Formula & Space group & Case & experiment & Theory & Remark & Result \\
\hline
Sn$_2$Se$_3$Te & #6 & - & - & mBEEF & doubtful: it includes the strain energy of another functional's geometry & E$_f$ -0.2 eV atom⁻¹ \\
NbMo$_3$S$_4$Se$_4$ & #25 & - & - & optB88-vdW & - & density of states within about 0.4 eV of the Fermi energy 0.344 states/eV per atom \\
TaAs$_2$ & #12 & neutral Ta antisite on the As site (8-fold site), 36-atom cell, Ta-rich & - & optB88-vdW & doubtful: it includes the strain energy of another functional's geometry & formation energy 2.5 eV \\
ZrNb$_2$N$_3$ & #187 & C replacing N (site 1 of 3), 1 in 24 & - & OFR2 & - & density of states within about 0.4 eV of the Fermi energy 0.310 states/eV per atom \\
Sr$_2$Au$_2$Al(100) slab & #43 & 8.1 Å film & - & r2SCAN meta-GGA & - & surface energy per unit area 0.7 J m-2 \\
Hf$_5$S$_6$Te$_4$ & #156 & P replacing S (site 2 of 6), 1 in 18 & - & r2SCAN+D3(BJ) & - & substitution energy E$_{sub}$ 2.7 eV \\
Zr$_2$IrCo & #63 & - & - & rVV10 & - & calculated band-gap energy 0.0 eV \\
PdSi$_{15}$O$_{32}$ & #1 & - & - & r2SCAN+D3(BJ)-ATM & - & largest on-site spin moment 0.762 μ_B \\
HgZnSe2 & I-42d & Ag substituting for Zn, 1 in 8 & - & r2SCAN meta-GGA & - & lattice parameter along the a axis 5.928 angstrom; lattice parameter c 11.87 angstrom; avg. dopant–NN distance (4 neighbors) 2.586 angstrom; ΔV/V (per-atom volumes) 0.837 % \\
BaRa$_2$Al$_3$Si$_3$H$_3$ & #146 & - & - & SCAN0 & - & photon energy at which the absorption coefficient reaches 10 μm⁻¹ 2.445 eV; reflectance at 589 nm 32.74 %; real part of the complex refractive index at 589 nm 3.675; optical constant k at λ = 589 nm 0.001; real part of the complex refractive index at 193 nm 1.314; optical constant k at λ = 193 nm 2.201 \\
pseudobrookite-type Sc$_2$TiO$_5$(001) slab & - & 10.0 Å film & - & DFT (PBEsol) & - & surface energy per unit area 1.0 J m-2 \\
FePtPdNi & #160 & - & - & EAM (force field) & - & isotropic shear modulus μ (Hill approximation) 54.69 GPa; VRH Young's modulus 149.2 GPa; elastic tensor component C$_{11}$ 283.9 GPa; elastic tensor component C$_{12}$ 150.2 GPa; elastic tensor component C$_{13}$ 122.4 GPa; elastic tensor component C$_{33}$ 287.7 GPa \\
VSn$_2$(0001) slab & #180 & 9.7 Å film & - & HSE12 & doubtful: it includes the strain energy of another functional's geometry & surface energy per unit area 0.4 J m-2 \\
Rb$_2$LiAlF$_6$(11-20) slab & #164 & 5.9 Å film & - & HLE16 & - & ionization potential 9.0 eV \\
NbPt$_3$Al$_2$(101) slab & #123 & 5.5 Å film & - & HSE06 hybrid DFT & - & calculated band-gap energy 0.0 eV \\
Li$_2$ZnSi & #216 & Na replacing Li (next to 4 Li and 4 Si), 1 in 16 & - & GW (G₀W₀@r2SCAN) & - & calculated maximum gap around the Fermi energy 0.504 eV; calculated energy gap between occupied and unoccupied states 0.504 eV \\
ZrW$_2$MoS$_8$ & #8 & neutral S vacancy (site 4 of 4), 24-atom cell, from the pure elements & - & r2SCAN+D3(BJ) & - & formation energy 2.5 eV \\
Mg$_4$Y$_3$Cu$_2$(001) slab & #12 & 7.6 Å film & - & r2SCAN meta-GGA & - & surface energy per unit area 0.9 J m-2 \\
Mn3P & Cmcm & (001) surface, 6.9 Å film & - & DFT (PBEsol) & not the ground state; doubtful & work function Φ 4.5 eV \\
TaNbMo$_2$C$_3$ & #160 & - & - & r2SCAN meta-GGA & - & lattice parameter along the a axis 3.115 angstrom; lattice parameter c 29.75 angstrom \\
Heusler TiCu$_2$Al(110) slab & - & 6.3 Å film & - & DFT (PBEsol) & - & work function Φ 4.6 eV \\
Sc$_5$Si$_3$(101) slab & #140 & 7.1 Å film & - & MACE-MPA-0 (machine-learned potential) & - & surface energy per unit area 1.3 J m-2 \\
NbW$_2$Mo & #216 & - & - & r2SCAN+SOC & - & density of states within about 0.4 eV of the Fermi energy 0.447 states/eV per atom \\
anti-PbCl2-type Rb$_2$Te & - & - & Rb2Te (phase not stated): density 3.62 g/cm³ (pycnometric) & HSE06 hybrid DFT & - & lattice parameter along the a axis 9.160 angstrom; b lattice parameter 5.576 angstrom; lattice parameter c 11.04 angstrom; ρ$_{calc}$ 3.517 g/cm^3; mean nearest-neighbour distance 3.643 angstrom; smallest interatomic separation 3.580 angstrom \\